DFT results

| Formula | System | Method | Remark | Result |
|---|---|---|---|---|
| an N vacancy with added H near the interface of Al2O3 on GaN(0001) | 0.9 Å into the GaN from interface 2, the N face, (000-1), of GaN against Al2O3 | HSE06 | one site in one model; the passivant doesn't stay bonded at the defect; this method missed its lab check | isotropic Ga-69 hyperfine coupling constant of the atom with the largest spin density, charge state +3 185.6 MHz |
| Ga on As's site near the interface of Al2O3 on In0.5Ga0.5As(110) | 0.7 Å into the In0.5Ga0.5As from interface 1, the upper (110) face of In0.5Ga0.5As against Al2O3, at a site bonded to 1 Al + 2 Ga + 1 In | HSE06 | one site in one model; this method missed its lab check | isotropic Ga-69 hyperfine coupling constant of the atom with the largest spin density, charge state +1 -51.8 MHz |